compound; symmetry; system; method; remark; result
ordered WTe0.75S1.25; -; isolated sheet, -1.5% biaxial strain in its plane; PET-OMat-S (machine-learned potential); -; "strain energy 5.538 meV per atom; mean normal membrane stress (tension positive) -1.821 N/m"
Pb2ZrTiO6; P4mm; -1.2% biaxial strain in the (001) plane; CHGNet 0.3.0 (machine-learned potential); doubtful: it relaxed to a cell whose proportions differ from the given one's by over 8%; "strain energy 0.739 meV per atom; mean in-plane normal stress in the tension-positive convention -0.105 GPa"
Ru4Co; P-3m1; on the lattice of Ru4Ir; GGA-PBE; -; "average DOS within approximately ±0.2 eV of the Fermi level 0.998 states/eV per atom; spin polarization ratio near the Fermi energy -12.24 %; largest on-site spin moment 1.657 Bohr magnetons"
ordered In0.75Al0.25P; Cm; -; r2SCAN meta-GGA; -; "volumetric mass density 4.236 g/cm^3; average nearest-neighbor distance 2.458 angstrom; length of lattice vector a 13.58 angstrom; b-axis lattice constant 4.093 angstrom; c-axis lattice parameter 7.095 angstrom; ∠(a, c) of the conventional cell 99.97 °"